KInTe2 (space group I4/mcm) by Boltzmann equation in the hybrid HSE06 -> share of the lattice thermal conductivity that is tunnelling between modes at 300 K by the Boltzmann equation in HSE06 5.80 %, ratio of the best direction's lattice thermal conductivity to the worst's at 300 K by the Boltzmann equation in HSE06 4.05, lattice thermal conductivity in its worst direction at 300 K by the Boltzmann equation in HSE06 0.56 W/(m K), mean width of the phonons, as a share of their frequency, at 300 K by the Boltzmann equation in HSE06 3.50 %, mean lattice thermal conductivity in HSE06 at 300 K 1.14 W/(m K)
AgCd2GaS4 (space group Pmn21) by Boltzmann equation in the hybrid HSE06 -> share of the lattice thermal conductivity that is tunnelling between modes at 300 K by the Boltzmann equation in HSE06 3.85 %, ratio of the best direction's lattice thermal conductivity to the worst's at 300 K by the Boltzmann equation in HSE06 1.09, lattice thermal conductivity in its worst direction at 300 K by the Boltzmann equation in HSE06 2.51 W/(m K), mean width of the phonons, as a share of their frequency, in HSE06 at 300 K 2.1 %, mean lattice thermal conductivity at 300 K by the Boltzmann equation in HSE06 2.65 W/(m K)
cubic pyrochlore Y2Ge2O7 by Boltzmann equation in the hybrid HSE06 -> share of the lattice thermal conductivity that is tunnelling between modes at 300 K by the Boltzmann equation in HSE06 9.66 %, ratio of the best direction's lattice thermal conductivity to the worst's at 300 K by the Boltzmann equation in HSE06 1.00, lattice thermal conductivity in its worst direction at 300 K by the Boltzmann equation in HSE06 6.33 W/(m K), mean width of the phonons, as a share of their frequency, in HSE06 at 300 K 2.5 %, mean lattice thermal conductivity in HSE06 at 300 K 6.33 W/(m K)
Ca2Ni3O8 (space group C2/m, monoclinic) by Boltzmann equation in the hybrid HSE06 -> share of the lattice thermal conductivity that is tunnelling between modes at 300 K by the Boltzmann equation in HSE06 1.13 %, ratio of the best direction's lattice thermal conductivity to the worst's at 300 K by the Boltzmann equation in HSE06 1.73, lattice thermal conductivity in its worst direction at 300 K by the Boltzmann equation in HSE06 14.78 W/(m K), mean width of the phonons, as a share of their frequency, in HSE06 at 300 K 0.6 %, mean lattice thermal conductivity in HSE06 at 300 K 20.96 W/(m K)
Ca4TiN4 (space group P-1, triclinic) by Boltzmann equation in the hybrid HSE06 -> share of the lattice thermal conductivity that is tunnelling between modes at 300 K by the Boltzmann equation in HSE06 11.93 %, ratio of the best direction's lattice thermal conductivity to the worst's at 300 K by the Boltzmann equation in HSE06 1.32, lattice thermal conductivity in its worst direction at 300 K by the Boltzmann equation in HSE06 4.14 W/(m K), mean width of the phonons, as a share of their frequency, at 300 K by the Boltzmann equation in HSE06 1.98 %, mean lattice thermal conductivity in HSE06 at 300 K 4.68 W/(m K)
Sr4PtO6 (space group R-3c, rhombohedral) by Boltzmann equation in the hybrid HSE06 -> share of the lattice thermal conductivity that is tunnelling between modes at 300 K by the Boltzmann equation in HSE06 11.10 %, ratio of the best direction's lattice thermal conductivity to the worst's at 300 K by the Boltzmann equation in HSE06 1.15, lattice thermal conductivity in its worst direction at 300 K by the Boltzmann equation in HSE06 3.13 W/(m K), mean width of the phonons, as a share of their frequency, at 300 K by the Boltzmann equation in HSE06 2.01 %, mean lattice thermal conductivity in HSE06 at 300 K 3.29 W/(m K)
SrGeTeO6 (space group P312) by Boltzmann equation in the hybrid HSE06 -> share of the lattice thermal conductivity that is tunnelling between modes at 300 K by the Boltzmann equation in HSE06 1.98 %, ratio of the best direction's lattice thermal conductivity to the worst's at 300 K by the Boltzmann equation in HSE06 2.28, lattice thermal conductivity in its worst direction at 300 K by the Boltzmann equation in HSE06 5.47 W/(m K), mean width of the phonons, as a share of their frequency, in HSE06 at 300 K 1.0 %, mean lattice thermal conductivity in HSE06 at 300 K 10.12 W/(m K)
Zn2TaN3 (space group Cmc21, orthorhombic) by Boltzmann equation in the hybrid HSE06 -> share of the lattice thermal conductivity that is tunnelling between modes at 300 K by the Boltzmann equation in HSE06 0.86 %, ratio of the best direction's lattice thermal conductivity to the worst's at 300 K by the Boltzmann equation in HSE06 1.18, lattice thermal conductivity in its worst direction at 300 K by the Boltzmann equation in HSE06 20.47 W/(m K), mean width of the phonons, as a share of their frequency, at 300 K by the Boltzmann equation in HSE06 0.98 %, mean lattice thermal conductivity at 300 K by the Boltzmann equation in HSE06 21.89 W/(m K), mean lattice thermal conductivity in HSE06 at 300 K in grains of 50 nm 8.1 W/(m K)